First-principles data

Task: estimate the HISS result for interstitial O near the interface of amorphous HfO2 on amorphous In2O3 (6.8 Å into the amorphous In2O3 from interface 1, bonded to 1 In + 2 O at charge +2, bonded to 4 In at charge -2, Fermi level at the VBM of amorphous In2O3, against O2 molecules) (remark: one site in one model; includes a wider rearrangement of the stack; the defect moves or rebonds away from this site; not converged with the cell's size; its depth differs with its charge; not checked against measurements).
Answer: formation energy of the defect with charge q = -1 4.19 eV

Q: What does optB88-vdW//rev-vdW-DF2 give for a CCHCHCHCHC surface species on C54-TiSi2(131) with Si and Ti in the outermost layer (axis lengths a < b < c) (remark: the same calculation in rev-vdW-DF2 missed its lab check)?
A: The ΔE_form (ref. CH4(g) and H2(g)) is 6.23 eV.